## Ga2AlAs3 (space group Cmc21, orthorhombic), 56% unlike-species pairs, Cmc21 ordering
r²SCAN results
E − E(Cmc21 order, 33% unlike pairs): 1.299 meV/atom